Calculated properties

compound  space group  system  theory  remark  result  measured
(0001)-oriented β-Si3N4 with surface concentrations of 6.0 × 10¹⁴ NH2/cm² and 6.0 × 10¹⁴ NH/cm²  -  C atom (bonded to 3 H and Al; one of 2 alike) of intact adsorbed AlHMe2, 0.67 nm⁻² coverage  r2SCAN+rVV10  -  minimum bond distance r_min(C–H) 1.09 Å; largest bond length d(C–H) 1.10 Å; C-Al bond distance 1.98 Å; height above the topmost non-hydrogen atom of the adsorbate-free surface 2.7 Å  -
OH-terminated amorphous HfO2 (6.7 OH nm⁻²)  -  1,3-dimethylimidazol-2-ylidene adsorbed, 1.19 nm² surface unit cell  optB88-vdW//r2SCAN+rVV10  not checked against measurements; one patch of a glass that a learned potential made  molecular adsorption energy (negative if bound) -1.74 eV  -
Ga-doped wurtzite Al0.75Sc0.25N with Ga on 16.7% of cation sites  -  film orientation (0001), biaxial strain -2%, one Al28Sc12Ga8N48 SQS, switching path: uniform, via layered hexagonal  r2SCAN meta-GGA  the same calculation in r2SCAN+rVV10 missed its lab check; real films switch at far lower fields  forward-switching intrinsic Ec, from the steepest gradient of the energy–polarization path 37.7 MV/cm; intrinsic coercive field from max. dE/dP along the path, backward switching 37.8 MV/cm  -
carbon–oxygen neutral-atom pair in isolation  -  classical trajectories on the repulsive branch of the lowest potential curve found, at the stated c.m. energy  scalar-relativistic MP2  not checked against measurements  σMT(E = 100 eV) 1.10 Å²; σMT(E = 300 eV) 0.624 Å²; σMT(E = 1000 eV) 0.230 Å²; σMT(E = 3000 eV) 0.0758 Å²  -
Hf single atom + V_Se(top) in free-standing 1H-MoSe2 monolayer  -  -  rev-vdW-DF2 on r2SCAN+rVV10 geometries  the same calculation in r2SCAN+rVV10 missed its lab check; the highest hop lies on one face, not in the crossing  relative energy of the permeation transition state (reference: isolated atom) -2.40 eV; energy of the penetration transition state referenced to the adatom on the pristine sheet -0.29 eV  -
low-density a-InGaZnO4 (ρ = 4.75 g/cm³)  -  metal atom (of those within 4 Å) whose 1s level changes most at an O vacancy (charge +2)  HSE06 ΔSCF on r2SCAN geometries  not checked against measurements; a learned potential made the glass; some sites include a lasting rearrangement of the glass  Ga 2p ΔBE spread (1σ over the 8 selected sites that are Ga) 0.57 eV; Zn 2p ΔBE spread (1σ over the 10 selected sites that are Zn) 0.55 eV  -
MgO  Fm-3m  S on O's site, with the pure elements as reservoirs  rev-vdW-DF2 with HSE06 band edges  not checked against measurements  formation energy for EF in the middle of the band gap 5.59 eV; stable charge state q at midgap EF 0.00 e  -
aqueous conversion of [Zr(C2H5O7P2)(OH)(H2O)4] (dodecahedral, singlet, ligand bound by 3 phosphoryl O, protonated at alcohol O and phosphoryl O) to [Zr(C2H5O7P2)(OH)(H2O)3] (pentagonal bipyramidal, singlet, ligand bound by 3 phosphoryl O, protonated at alcohol O and phosphoryl O)  -  balanced by liquid water; ligand, in any protonation state: 1-hydroxyethane-1,1-diphosphonate  LC-ωPBE-D3(BJ)/SMD//B3LYP-D4 with no outer waters  not checked against measurements  standard free energy change ΔG° at 25 °C -8.7 kJ/mol  -
OH-terminated amorphous SiO2 (4.1 OH nm⁻²)  -  reaction Ru(tmm)(CO)3 → Ru(tmm)(CO)2* + CO (Ru(tmm)(CO)3 = tricarbonyl(trimethylenemethane)ruthenium) at a full inhibitor layer of 1,2,4-triazole (bound by triazole + OH* → C2H2N3* + H2O; 3.4 per nm²), less one molecule per cell,, lateral cell area 1.45 nm², under 10 Pa of gas  transition-state theory on rev-vdW-DF2//r2SCAN+rVV10  not checked against measurements; one patch of a glass that a learned potential made; the slab has a lower form; with estimated vibrations  base-10 logarithm of the unimolecular rate constant from the adsorbed state in s⁻¹ at 250 °C -6.9  -
vapor-phase Te(SH) splitting into one tellurium atom and SH  -  -  PBE0-D3(BJ)//ωB97X-D3(BJ)  not checked against measurements  dissociation energy at 0 K 2.39 eV  -
single Cu adatom on diamond(111), with one H on each top C atom  -  -  r2SCAN+rVV10  a lower site between the capping atoms may have been missed  shortest adatom–H bond length at the saddle point of the hop with the lowest activation energy 2.05 Å; vertical distance above the clean surface's outermost atom at the saddle of the minimum-barrier hop 1.56 Å; Bader charge at the transition state for the most favourable hop -0.01 e; magnitude of the adatom's Hirshfeld spin moment at the transition state of the lowest-barrier hop 0.75 μB  -
non-crystalline In–Ga–Zn oxide with [In]:[Ga]:[Zn] = 2:1:1  -  H atom (of a hydroxyl; nearest O at 0.977 and 2.16 Å; its O has In at 2.20 Å (which has 5 O), Zn at 2.27 Å (4 O), In at 2.49 Å (6 O)) at interstitial H (charge +1; as a hydroxyl; nearest metals Zn at 2.6 Å, In at 2.6 Å, In at 2.6 Å, Zn at 3.0 Å and Ga at 3.0 Å)  HSE06 on r2SCAN geometries  such values missed their lab check, which had only other elements; a learned potential made the glass  ²H quadrupole coupling C_Q (eQV_zz/h) 0.269 MHz; EFG asymmetry parameter η 0.08  -
oxidation of SiH2(OH)–GeH3 (SiGe model cluster) at the Si–Ge bond by CH3COOOH(aq)  -  stepwise oxidation mechanism, 3 additional explicit waters, etchant concentration 1 mol/L  ωB97M-V/C-PCM//B3LYP-D4  this method missed its lab check; ωB97M-V's barriers for Ge and SiGe are far above those from measured etch rates  largest free energy barrier at 25 °C measured from the reactants or any preceding minimum 85.6 kJ/mol; base-10 logarithm of the per-bond Eyring rate in s⁻¹ at 25 °C and an etchant concentration of 1 mol L⁻¹ -2.2  -
reaction Ru(Me-amd)2(CO)2(g) + SiH3CH3(g) → RuSi(s) + 2 CH3NCCH2(g) + 2 HCN(g) + 2 CO(g) + 4 H2(g) + CH4(g)  -  Me-amd: N,N'-dimethylacetamidinate  ωB97M(2) with measured sublimation enthalpies and rev-vdW-DF2's formation energy of the solid  the same calculation in ωB97M-V missed its lab check  change in enthalpy on reaction, ΔH, at 298 K 5.96 eV  -
zinc-blende SiGe  -  O_i, chemically ordered alloy, most stable configuration at every charge state  DD-r2SCAN  not checked against measurements  V_rel (q = 0) 12.9 Å3; minimum dE_f/dε over defect orientations for biaxial tensile strain in the (001) plane, charge state 0 -95 meV/%; upper bound over defect orientations of the formation energy change per unit tensile biaxial strain in the (001) plane, defect charge 0 -88 meV/%; rate of change of the formation energy with uniaxial-stress tensile strain along [110], q = 0, lowest value over orientations -96 meV/%; strain derivative of the defect formation energy for uniaxial stress along [110] (tensile strain positive), charge state 0, maximum over defect orientations 4 meV/%  -
first transition state in the aqueous cleavage of the Si-H bond of SiH(SiH3)2-H (a cluster model of silicon) by F⁻  -  4 further explicit waters, etchant at 1 mol/L, associative path; at this point: Si-F forms  B3LYP-D4/C-PCM  -  interatomic distance r(Si-H) for the bond to the departing group 1.482 Å; imaginary-mode frequency νi (magnitude) 56 1/cm; r(Si–F, forming) 2.588 Å; angle θ between the incipient bond and the bond to the leaving group (LG) 73 °  -
TaN  P-6m2  (11-20) surface, WC-type structure, 16.1 Å slab, with a stepped cut in a cell of 2.88 × 10.17 Å  r2SCAN meta-GGA  r2SCAN probably overstates the clean faces' magnetism  electron work function 4.17 eV  TaN (phase not stated): work function 4.3 eV (film, approximate, gate metal)
Al7BN8  Cm  W on Al's site, an ordered alloy, on the 4b site with 4 N neighbours at a mean 1.90 Å  r2SCAN with HSE06 band edges  such peaks were too low in GaN  luminescence peak if a centre of charge +1 captures a hole radiatively 1.63 eV  -
elementary step CHC* → CH* + C* on RhAl(110) with mixed Al/Rh termination  -  -  harmonic transition-state theory on RPBE//rev-vdW-DF2  -  log10 of the forward rate constant in s⁻¹ at 200 °C -10.4; log10 of the forward rate constant in s⁻¹ at 300 °C -6.4; log10 of the forward rate constant in s⁻¹ at 400 °C -3.5; base-10 logarithm of the per-site reverse rate constant in s⁻¹ at 300 °C and unit coverages 8.6  -
cyclo[CH(SiCl)CHCHCHCH] adsorbed on Si/Ti-terminated C54-TiSi2(131) (axes a < b < c)  -  -  optB88-vdW//rev-vdW-DF2  the same calculation in rev-vdW-DF2 missed its lab check; some starts fell apart, so it may be short-lived  ΔEf [HCl(g)/SiH4(g)/CH4(g)/H2(g) reference] 3.08 eV  -
hydrogenated amorphous silicon, with 10% H (modelled as H12Si108)  -  reaction Si-Si + H2 → Si-H + H-Si of one molecule with one Si-Si bond, at one 2.44 Å bond picked as typical, with the attacked Si bonded to 4 Si, and the leaving Si to 4 Si at angles of 99°, 107° and 132° to the bond  rev-vdW-DF2 on r2SCAN+rVV10 geometries  not checked against measurements; a learned potential made the glass; some cells of the glass have a lower form  encounter complex energy relative to the infinitely separated molecule and glass 0.25 eV  -
c-BN  -  P_i, charge state +1, free-carrier scattering neglected, defect concentration 1 × 10²⁰ cm⁻³  r2SCAN + T-matrix and Boltzmann transport  this method missed its lab check on dopants that give free carriers; the defect's scattering is probably a little low  lattice thermal conductivity at 300 K with defect scattering from force-constant changes only (defect mass neglected) 283 W/(m K)  -
non-crystalline In–Ga–Zn oxide with [In]:[Ga]:[Zn] = 10:1:1  -  O atom (bonded to 3 In and 1 Ga at 2.10 to 2.17 Å), pristine structure from quench run 2  HSE06 on r2SCAN geometries  such values missed their lab check; a learned potential made the glass  C_Q(¹⁷O) 2.41 MHz  -
the reaction Al(CH3)3* + ScBr3* → Al(CH3)3Br* + ScBr2* on Al/Sc-terminated Al3Sc(111)  -  -  RPBE//rev-vdW-DF2  this method puts whole depositions too far uphill; an adsorbate has partly split  reaction energy for separately adsorbed reactants and products 0.90 eV  -